First-principles data

Crystal; System; Functional; Remark; Result
bare amorphous HfO2; reaction Hf(NEtMe)4 → Hf(NEtMe)3* + NEtMe* (Hf(NEtMe)4 = tetrakis(ethylmethylamido)hafnium), 1.19 nm² cell, gas at 10 Pa; transition-state theory on optB88-vdW//r²SCAN+rVV10; "r2SCAN+rVV10 missed its lab check on sticking probabilities; crowded by its periodic images; one patch of a glass that a learned potential made"; "log10 of the reverse rate constant in s⁻¹ (250 °C) 1.1; log10 of the reaction probability per collision (250 °C) 0.0"
clean W(110) surface; "reaction MoOCl4 → MoOCl3* + Cl* at a full inhibitor layer of 3-hexyne (bound by hexyne → C6H9* + ½ H2; 3.4 per nm²), less one molecule per cell,, surface cell area 1.48 nm², p = 10 Pa"; transition-state theory on rev-vdW-DF2//r²SCAN+rVV10; "not checked against measurements; from a constrained structure, not a true saddle; its electronic state is in doubt; with estimated vibrations"; log10 of the reverse rate constant in s⁻¹ (400 °C) 12.2
clean Ru(0001) surface; "reaction C4H10O3P* + H2 → BuPO3H2 + H* at a full inhibitor layer of butylphosphonic acid (bound by BuPO3H2 → PC4H10O3* + ½ H2; 5.7 per nm²), surface cell area 1.57 nm², p = 10 Pa"; transition-state theory on r²SCAN+rVV10; this method missed its lab check on layers' densities and losses; "log10 of the reverse rate constant in s⁻¹ (250 °C) 12.0; log10 of the reaction probability per collision (250 °C) -9.2"
OH-terminated amorphous Al₂O₃ (7.2 OH nm⁻²); reaction O-H* + MoO2Br2 → O-MoO2Br* + HBr, surface cell area 1.11 nm², p = 10 Pa; transition-state theory on HSE06-D3(BJ)//r²SCAN+rVV10; "r2SCAN+rVV10 missed its lab check on sticking probabilities; one patch of a glass that a learned potential made; other bonds change too; the slab has a lower form"; "log10 of the reverse rate constant in s⁻¹ (250 °C) 8.4; log10 of the reaction probability per collision (250 °C) 0.0"
amorphous SiO2 with 4.1 OH per nm²; "reaction O-H* + HfCp(NMe2)3 → O-Hf(C5H5)(NMe2)2* + HNMe2 (HfCp(NMe2)3 = (cyclopentadienyl)tris(dimethylamido)hafnium) at a full inhibitor layer of methanesulfonic acid (bound by MeSO3H + OH* → CH3SO3* + H2O; 3.4 per nm²), less one molecule per cell,, 1.45 nm² cell, gas at 10 Pa"; transition-state theory on ωB97M-V//r²SCAN+rVV10; "not checked against measurements; a spectator ligand has slipped on or left its metal; an unconfirmed saddle; one patch of a glass that a learned potential made; the slab has a lower form; with estimated vibrations"; log10 of the reverse rate constant in s⁻¹ (250 °C) 11.9
amorphous Si₃N₄, surface groups: 4.3 NH₂/nm² + 4.3 NH/nm²; "reaction N-H* + MoCl5 → N-MoCl4* + HCl at a full inhibitor layer of acetic acid (bound by AcOH + NH2* → C2H3O2* + NH3; 4.3 per nm²), less one molecule per cell,, surface cell area 1.16 nm², p = 10 Pa"; transition-state theory on optB88-vdW//r²SCAN+rVV10; "not checked against measurements; a higher saddle may lie on the way; from a constrained structure, not a true saddle; its edge-sharing tetrahedra may be unusually reactive; one patch of a glass that a learned potential made; the by-product is still bonded; the slab has a lower form; with estimated vibrations"; log10 of the reverse rate constant in s⁻¹ (400 °C) 9.4
clean Mo(110) surface; "reaction MoO2(acac)2 → C10H13MoO6* + H* (by C-H scission; MoO2(acac)2 = bis(acetylacetonato)dioxomolybdenum) at a full inhibitor layer of butanethiol (bound by BuSH → C4H9S* + ½ H2; 5.9 per nm²), less one molecule per cell,, surface cell area 1.54 nm², p = 10 Pa"; transition-state theory on optB88-vdW//r²SCAN+rVV10; "not checked against measurements; a product has no bond to the surface, and might desorb; an unconfirmed saddle; with estimated vibrations"; log10 of the reverse rate constant in s⁻¹ (250 °C) 5.4
OH-terminated amorphous Ta₂O₅ (4.7 OH nm⁻²); "reaction [C2H3O2]* + MoO2Cl2 → Cl* + [C2H3O2]MoO2Cl* at a full inhibitor layer of acetic acid (bound by AcOH + OH* → C2H3O2* + H2O; 3.9 per nm²), surface cell area 1.27 nm², p = 10 Pa"; transition-state theory on ωB97M-V//r²SCAN+rVV10; "not checked against measurements; a lower path may exist; from a constrained structure, not a true saddle; in the adsorbed product the ligand only bridges to the surface; one patch of a glass that a learned potential made; the reference layer relaxed to a lower form; the slab has a lower form; the top may be a constrained point on the way into the layer; with estimated vibrations"; log10 of the reverse rate constant in s⁻¹ (400 °C) 10.3
bare TiN(100); "reaction [C2H3O2]* + MoOCl4 → Cl* + [C2H3O2]MoOCl3* at a full inhibitor layer of acetic acid (bound by AcOH → C2H3O2* + ½ H2; 5.6 per nm²), 1.78 nm² cell, gas at 10 Pa"; transition-state theory on rev-vdW-DF2//r²SCAN+rVV10; "not checked against measurements; an unconfirmed saddle; each molecule is taken to wait as the bound ion; with estimated vibrations"; log10 of the reverse rate constant in s⁻¹ (400 °C) -0.4
bare TiSi₂ (C54) (001); reaction HfCp(NMe2)3 → Hf(C5H5)(NMe2)2* + NMe2* (HfCp(NMe2)3 = (cyclopentadienyl)tris(dimethylamido)hafnium), surface cell area 1.57 nm², p = 10 Pa; transition-state theory on rev-vdW-DF2//r²SCAN+rVV10; "this method missed its lab check on sticking probabilities; a higher saddle may lie on the way; other bonds change too; the slab has a lower form"; log10 of the reverse rate constant in s⁻¹ (250 °C) 9.6
clean Cu(111) surface; "reaction HfCp(NMe2)3 → C11H22HfN3* + H* (by C-H scission; HfCp(NMe2)3 = (cyclopentadienyl)tris(dimethylamido)hafnium) at a full inhibitor layer of iodoethane (bound by EtI → C2H5* + I*; 2.7 per nm²), surface cell area 1.48 nm², p = 10 Pa"; transition-state theory on r²SCAN+rVV10; "not checked against measurements; a product has no bond to the surface, and might desorb; an unconfirmed saddle; the inhibitors move aside, over an unknown barrier; with estimated vibrations"; log10 of the reverse rate constant in s⁻¹ (250 °C) 11.8
native cobalt oxide, modelled as wurtzite CoO(0001) with 5.7 bridging OH/nm²; "reaction [C2H3O2]* + MoO2Cl2 → Cl* + [C2H3O2]MoO2Cl* at a full inhibitor layer of acetic acid (bound by AcOH + OH* → C2H3O2* + H2O; 5.7 per nm²), surface cell area 1.40 nm², p = 10 Pa"; transition-state theory on rev-vdW-DF2//r²SCAN+rVV10; "not checked against measurements; from a constrained structure, not a true saddle; in the adsorbed product the ligand only bridges to the surface; this method nearly closes the oxide's gap; with estimated vibrations"; log10 of the reverse rate constant in s⁻¹ (400 °C) 10.4